Calculated properties

## hydroxylated α-cristobalite SiO₂(101) (single silanols, 4.9 OH/nm²), band of the Si-O stretch of OH bonded to Si (mixed with the motion of the slab's own bonds; the lower in wavenumber of 2 such; 2 modes per cell) at the reacting site after the step O-SiMe3* + SiCl4 → O-SiCl3* + SiMe3Cl (earlier: SiMe3(NMe2) binds at O-H and loses NMe2 as HNMe2), slab model with a cell area of 1.6 nm²
HSE06-D3(BJ) results
remark: such values missed their lab check in r2SCAN+rVV10; the product may have lower forms
harmonic vibrational frequency (intensity-weighted average): 957 cm^-1